| formula | symmetry | case | measured | theory | result |
|---|---|---|---|---|---|
| V2Ni7Si | C2/m | - | - | GGA-PBE | E$_{f}$ -0.32 eV atom⁻¹ |
| tetragonal Ga$_{4}$Au$_{4}$Ba | I422 | - | - | r²SCAN | atomic volume 21.7 Å³ per atom |
| LiSrH3 | P-3m1 | - | - | r²SCAN | E$_{f}$ -0.60 eV atom⁻¹ |
| orthorhombic Ti$_{2}$LiCl$_{6}$ | Fdd2 | - | - | GGA-PBE | atomic volume 21.9 Å³ per atom |
| vacancy-ordered double perovskite SnRb$_{2}$Br$_{6}$ | - | - | - | vdW-DF-cx | density 4.23 g/cm3; E$_{hull}$ (compound itself excluded from the hull) -86 meV per atom |
| monoclinic CuSe$_{2}$Br | P2$_{1}$/c | - | - | HSEsol | total magnetic moment per atom 0.00 μB per atom |
| tetragonal CuHf | P4/nmm | non-spin-polarized | - | GGA-PBE | density 11.77 g/cm3; E$_{coh}$ 5.13 eV atom⁻¹; DOS at E$_{F}$ 0.58 per eV per atom |
| alabandite (MnS) | - | - | - | r²SCAN | total magnetic moment per atom 0.00 μB per atom |
| tetragonal AlMo$_{3}$Si$_{5}$ | I4mm | non-spin-polarized | - | r²SCAN | E$_{f}$ -0.44 eV atom⁻¹ |
| tetragonal BeLi$_{2}$O$_{2}$ | I-42d | - | - | r²SCANh | theoretical VBM–CBM gap 7.41 eV |
| orthorhombic CoSr$_{2}$O$_{4}$ | Ama2 | - | - | r²SCAN | theoretical direct band gap 1.36 eV |
| CsLa2I5 | I4/mcm | - | - | HSE06+D3 | atomic volume 37.0 Å³ per atom |
| tetragonal AgLiO$_{2}$ | I4$_{1}$22 | - | - | r²SCAN | theoretical VBM–CBM gap 1.10 eV |
| orthorhombic PdK$_{2}$BrF$_{3}$ | Amm2 | - | - | r²SCAN+rVV10 | density 3.92 g/cm3; E$_{hull}$ (compound itself excluded from the hull) 0 meV per atom; E$_{coh}$ 3.63 eV atom⁻¹ |
| monoclinic CoO$_{2}$H$_{2}$ | C2/m | - | CoO2H2 (β, C6 type, P-3m1): density = 3.81 g/cm³ | r²SCAN+U | density 3.82 g/cm3 |
| NbVO4 | P212121 | - | - | r²SCAN | site magnetic moment (max.) 1.46 Bohr magnetons; saturation magnetic polarisation J$_{s}$ 0.34 T; energetic preference for ferromagnetism over the lowest-lying alternative ordering 19 meV per magnetic atom |
| tetragonal Al$_{3}$Co$_{2}$Fe | P4/mmm | - | - | r²SCAN | E$_{f}$ -0.43 eV atom⁻¹ |
| La2ScAlO6 | C2/m | - | - | HSE | E$_{f}$ -3.54 eV atom⁻¹ |
| CrAu2 | C2/m | - | - | r²SCAN | total magnetic moment per atom 0.00 μB per atom |
| double perovskite CaBa$_{2}$TeO$_{6}$ | - | - | density = 6.04 g/cm³ (perovskite-type, X-ray density) | r²SCAN | density 6.01 g/cm3; E$_{hull}$ (compound itself excluded from the hull) -103 meV per atom; E$_{coh}$ 5.18 eV atom⁻¹ |
| cubic Cu$_{3}$LaO$_{4}$ | Pm-3n | - | - | the learned potential PET-MAD, at its own relaxed structure and not DFT's | V$_{0}$ (MLIP-relaxed structure) 11.78 Å³ per atom; formation energy ΔE$_{f}$ with structures relaxed and evaluated by a machine-learned interatomic potential -1.581 eV atom⁻¹; ΔE$_{MLIP}$ vs. competing phases (all phases MLIP-relaxed) 41 meV per atom |
| Rb3LuI6 | C2 | - | - | r²SCAN+rVV10 | total magnetic moment per atom 0.00 μB per atom |
| tetragonal Sn$_{2}$Ni$_{2}$Gd | P4/nmm | - | - | r²SCAN | total magnetic moment per atom 0.00 μB per atom |
| Co6IrPd | Fm-3m | transition: Curie | - | PBE force theorem | Curie–Weiss temperature from the magnetic force theorem 1271 K; width of the magnon spectrum from force-theorem calculations 519 meV; magnon stiffness calculated with the force theorem 456 meV Å² |
| cubic AuYbSb | F-43m | - | - | r²SCAN | total magnetic moment per atom 0.00 μB per atom |
| orthorhombic SnZrSe$_{4}$ | Imm2 | - | - | optB86b-vdW | total magnetic moment per atom 0.00 μB per atom |
| orthorhombic Cd$_{3}$CaO$_{4}$ | Cmmm | - | - | HSE | theoretical direct band gap 1.59 eV |
| orthorhombic Ru$_{2}$Ti$_{7}$B$_{2}$ | Cmmm | - | - | r²SCAN | total magnetic moment per atom 0.00 μB per atom |
| orthorhombic ZnAu$_{2}$Rb$_{2}$ | Cmcm | - | - | r²SCAN | atomic volume 33.0 Å³ per atom |
| cubic MoLiO$_{2}$ | F-43m | - | - | HSEsol | E$_{f}$ -2.00 eV atom⁻¹ |
| Heusler SnZrCo$_{2}$ | - | - | saturation moment per atom = 0.453 μB (Heusler) | GGA-PBE | site magnetic moment (max.) 1.10 Bohr magnetons; saturation magnetic polarisation J$_{s}$ 0.37 T; magnitude of the spin polarisation P at the Fermi energy 100 %; energetic preference for ferromagnetism over the lowest-lying alternative ordering 81 meV per magnetic atom |
| hexagonal InMgLa | P6$_{3}$/mmc | (11-20) slab | - | r²SCAN | surface energy 0.78 J/m^2 |